First-principles data

wurtzite AlN alloyed with In and Y at 12.5% and 12.5% of the cation sites, respectively, zero stress, single Al$_{36}$In$_{6}$Y$_{6}$N$_{48}$ SQS, monodomain state
functional: LDA
remark: the same calculation in r2SCAN+rVV10 missed its lab check
piezo coefficient d33: 10.1 pm/V
piezo coefficient d31: -4.4 pm/V
piezo coefficient d15: -5.1 pm/V
clamped-film piezoelectric coefficient d33,f along c: 6.36 pm/V

wurtzite ZnO with La on 8.33% of the cation sites and compensating vacancies on 4.17% of the cation sites, stress-free, one quasi-random Zn42La4O48 cell, single domain
functional: HSE06
remark: the same calculation in r2SCAN+rVV10 missed its lab check
piezo coefficient d33: 9.4 pm/V
piezo coefficient d31: -4.4 pm/V
piezo coefficient d15: -6.0 pm/V
clamped-film piezoelectric coefficient d33,f along c: 5.53 pm/V

orthorhombic (oIII, Pca2_1) Hf$_{0.5}$Zr$_{0.5}$O$_{2}$ with 4.69% of its oxygen sites left vacant without charge compensation, mechanically free, single Hf$_{16}$Zr$_{16}$O$_{61}$ SQS, monodomain, long axis as 1, polarization as 3, sign of P taken from the fluorite reference
functional: HSE06
remark: not checked against measurements
piezo coefficient d33: -3.5 pm/V
piezo coefficient d31: -2.7 pm/V
piezo coefficient d32: -1.7 pm/V
piezo coefficient d15: -2.8 pm/V
piezo coefficient d24: 6.3 pm/V
clamped-film piezoelectric coefficient d33,f along c: -4.86 pm/V

ZnO (wurtzite), La content 12.5% of cation sites, compensating cation vacancies 6.25% of cation sites, zero stress, single Zn$_{39}$La$_{6}$O$_{48}$ SQS, monodomain state
functional: r²SCAN
remark: the same calculation in r2SCAN+rVV10 missed its lab check; uncertain, as one strain is very soft
piezo coefficient d33: 15.3 pm/V
piezo coefficient d31: -7.0 pm/V
piezo coefficient d15: -16.8 pm/V

hexagonal wurtzite Al$_{0.67}$Sc$_{0.33}$N with a cation-site Si fraction of 4.17% and an anion-site C fraction of 4.17%, zero stress, single Al$_{30}$Sc$_{16}$Si$_{2}$C$_{2}$N$_{46}$ SQS, monodomain state
functional: HSE06
remark: the same calculation in r2SCAN+rVV10 missed its lab check
piezo coefficient d33: 20.1 pm/V
piezo coefficient d31: -7.1 pm/V
piezo coefficient d15: -2.1 pm/V
clamped-film piezoelectric coefficient d33,f along c: 11.51 pm/V

hexagonal wurtzite Al$_{0.75}$Sc$_{0.25}$N with a cation-site Ti fraction of 8.33% and an anion-site C fraction of 8.33%, zero stress, single Al$_{32}$Sc$_{12}$Ti$_{4}$C$_{4}$N$_{44}$ SQS, monodomain state
functional: PBEsol
remark: the same calculation in r2SCAN+rVV10 missed its lab check
piezo coefficient d33: 27.7 pm/V
piezo coefficient d31: -9.7 pm/V
piezo coefficient d15: -2.1 pm/V
clamped-film piezoelectric coefficient d33,f along c: 14.55 pm/V

polar orthorhombic ZrO$_{2}$ (space group Pca2_1) with 6.25% of the cations replaced by Y and 6.25% by Nb, mechanically free, single Zr$_{28}$Y$_{2}$Nb$_{2}$O$_{64}$ SQS, monodomain, long axis as 1, polarization as 3, sign of P taken from the fluorite reference
functional: r2SCAN+rVV10
remark: not checked against measurements
piezo coefficient d33: -2.9 pm/V
piezo coefficient d31: -3.2 pm/V
piezo coefficient d32: -3.1 pm/V
piezo coefficient d15: -3.1 pm/V
piezo coefficient d24: 9.3 pm/V
clamped-film piezoelectric coefficient d33,f along c: -4.82 pm/V

wurtzite AlN with Mg on 16.7% of the cation sites and Ta on 8.33% of the cation sites, stress-free, one quasi-random Al36Mg8Ta4N48 cell, single domain
functional: r²SCAN
remark: the same calculation in r2SCAN+rVV10 missed its lab check
piezo coefficient d33: 8.6 pm/V
piezo coefficient d31: -3.2 pm/V
piezo coefficient d15: -2.5 pm/V
clamped-film piezoelectric coefficient d33,f along c: 6.12 pm/V

polar orthorhombic (Pca21) ZrO2 with Ba on 3.12% of the cation sites and compensating vacancies on 1.56% of the O sites, stress-free, one quasi-random Zr31BaO63 cell, single domain, axis 1 the long one and 3 along the polarization as counted from fluorite
functional: HSE06
remark: not checked against measurements
piezo coefficient d33: -1.4 pm/V
piezo coefficient d31: -4.5 pm/V
piezo coefficient d32: -3.5 pm/V
piezo coefficient d15: -4.8 pm/V
piezo coefficient d24: 6.4 pm/V
clamped-film piezoelectric coefficient d33,f along c: -3.66 pm/V

wurtzite AlN with Zn on 4.17% of the cation sites and V on 2.08% of the cation sites, stress-free, one quasi-random Al45Zn2VN48 cell, single domain
functional: LDA
remark: the same calculation in r2SCAN+rVV10 missed its lab check
piezo coefficient d33: 6.3 pm/V
piezo coefficient d31: -2.6 pm/V
piezo coefficient d15: -3.1 pm/V
clamped-film piezoelectric coefficient d33,f along c: 4.65 pm/V

w-GaN:Sc with Sc at 33.3% of cation sites, located in every other (0001) cation plane, relaxed lattice, Ga$_{32}$Sc$_{16}$N$_{48}$ simulation cell, single ferroelectric domain
functional: PBEsol
remark: the same calculation in r2SCAN+rVV10 missed its lab check
piezo coefficient d33: 8.4 pm/V
piezo coefficient d31: -3.5 pm/V
piezo coefficient d15: -4.8 pm/V
clamped-film piezoelectric coefficient d33,f along c: 5.13 pm/V

wurtzite Al$_{0.67}$Sc$_{0.33}$N with Ca on 12.5% of the cation sites and compensating vacancies on 4.17% of the N sites, zero stress, single Al$_{26}$Sc$_{16}$Ca$_{6}$N$_{46}$ SQS, monodomain state
functional: HSE06
remark: the same calculation in r2SCAN+rVV10 missed its lab check; linear only in small strains
piezo coefficient d33: 46.6 pm/V
piezo coefficient d31: -16.3 pm/V
piezo coefficient d15: -2.8 pm/V
clamped-film piezoelectric coefficient d33,f along c: 20.88 pm/V

w-AlN:Y with Y at 16.7% of cation sites, located in every other (0001) cation plane, relaxed lattice, Al$_{40}$Y$_{8}$N$_{48}$ simulation cell, single ferroelectric domain
functional: PBEsol
remark: the same calculation in r2SCAN+rVV10 missed its lab check
piezo coefficient d33: 9.5 pm/V
piezo coefficient d31: -4.0 pm/V
piezo coefficient d15: -5.1 pm/V
clamped-film piezoelectric coefficient d33,f along c: 6.11 pm/V

polar Pca2₁ phase of ZrO$_{2}$ with 6.25 cat.% Y and compensating vacancies on 1.56% of O sites, the Y filling adjacent cation planes perpendicular to b in turn, unstressed Zr$_{30}$Y$_{2}$O$_{63}$ supercell, single-domain, long axis labelled 1, positive 3 along the polarization relative to the fluorite parent phase
functional: HSE06
remark: not checked against measurements
piezo coefficient d33: -1.7 pm/V
piezo coefficient d31: -3.7 pm/V
piezo coefficient d32: -2.9 pm/V
piezo coefficient d15: -4.2 pm/V
piezo coefficient d24: 7.5 pm/V
clamped-film piezoelectric coefficient d33,f along c: -3.60 pm/V

orthorhombic (oIII, Pca2_1) Hf$_{0.75}$Zr$_{0.25}$O$_{2}$ with 6.25% of its oxygen sites left vacant without charge compensation, mechanically free, single Hf$_{24}$Zr$_{8}$O$_{60}$ SQS, monodomain, long axis as 1, polarization as 3, sign of P taken from the fluorite reference
functional: HSE06
remark: not checked against measurements
piezo coefficient d33: -3.1 pm/V
piezo coefficient d31: -2.4 pm/V
piezo coefficient d32: -1.6 pm/V
piezo coefficient d15: -2.0 pm/V
piezo coefficient d24: 5.8 pm/V
clamped-film piezoelectric coefficient d33,f along c: -4.35 pm/V

polar o-ZrO$_{2}$ with 3.12% of the cations replaced by Ti, mechanically free, single Zr$_{31}$TiO$_{64}$ SQS, monodomain, long axis as 1, polarization as 3, sign of P taken from the fluorite reference
functional: PBEsol
remark: not checked against measurements
piezo coefficient d33: -2.7 pm/V
piezo coefficient d31: -3.9 pm/V
piezo coefficient d32: -3.3 pm/V
piezo coefficient d15: -4.7 pm/V
piezo coefficient d24: 9.5 pm/V
clamped-film piezoelectric coefficient d33,f along c: -4.88 pm/V